At the r²SCAN level, N on an interstitial site at the Shockley partial with a 90° angle between Burgers vector and dislocation line in Si (space group Fd-3m) (Burgers vector 1/6⟨112⟩, line along ⟨110⟩, glide plane (111), core structure: glide set, with the double-period reconstruction, one defect per 15.4 Å of line) shows a nearest-neighbor distance of N at the dislocation core, charge state 0 of 1.76 Å, a Löwdin Q(N), core site, charge state 0 of -0.92 e, a Hirshfeld μ(N), core site, charge state 0 of 0.03 μB, a distance of the lowest-energy site from the dislocation core centre, charge state 0 of 1.0 Å and an excess Voronoi cell volume in the defect-free core at its preferred segregation site (charge state 0) of 2.0 %.

According to GGA-PBEsol, N occupying an interstitial site at a ⟨100⟩ dislocation of edge character in Mo (space group Im-3m) (Burgers vector b = ⟨100⟩, ξ = ⟨011⟩, glide on (011), linear defect density of 1 per 8.9 Å) has a nearest-neighbor distance of N in the bulk of 1.94 Å and a Löwdin atomic charge on N (bulk) of -0.64 e.

According to GGA-PBEsol, N_i at the 1/2⟨110⟩ 60° dislocation in Rh (space group Fm-3m) (slip vector 1/2⟨110⟩ on (111), line sense along ⟨110⟩, one defect per 8.0 Å of dislocation length) has a nearest-neighbor distance of N in the bulk of 1.99 Å and a Löwdin atomic charge on N (bulk) of -0.58 e.

According to RPBE, interstitial N at the 1/2⟨110⟩ edge dislocation in Ni (space group Fm-3m) (Burgers vector 1/2⟨110⟩, line along ⟨112⟩, glide plane (111), one defect per 8.7 Å of line) has a nearest-neighbor distance of N at the dislocation core of 1.85 Å, a Löwdin charge on N at the dislocation core of -0.93 e, a distance of the lowest-energy site from the dislocation core centre of 4.6 Å and an excess Voronoi volume of the lowest-energy site, evaluated in the undecorated dislocation core of 5.3 %.

According to GGA-PBEsol, N interstitial at the 1/3⟨11-20⟩(0001) edge dislocation in Ru (space group P63/mmc) (1/3⟨11-20⟩(0001) slip system, line direction ξ = ⟨1-100⟩, 1 defect per 9.3 Å of line length) has a nearest-neighbor distance of N at the dislocation core of 1.93 Å, a Löwdin charge on N at the dislocation core of -0.57 e, a distance of the lowest-energy site from the dislocation core centre of 1.9 Å and an excess Voronoi volume of the lowest-energy site, evaluated in the undecorated dislocation core of 6.4 %.

According to RPBE, interstitial N at the 1/2⟨111⟩ edge dislocation in Fe (space group Im-3m) (Burgers vector 1/2⟨111⟩, line along ⟨112⟩, glide plane (110), one defect per 7.0 Å of line) has a nearest-neighbor distance of N in the bulk of 1.76 Å and a Löwdin atomic charge on N (bulk) of -0.87 e.

At the r²SCAN level, interstitial N at the I2 stacking fault on (0001) in Zr (space group P63/mmc) shows a nearest-neighbor distance of N at the most stable fault site of 2.224 Å, a nearest-neighbor distance of N far from the fault of 2.245 Å and a relaxation volume at a bulk-like site far from the fault plane of 4.2 Å3.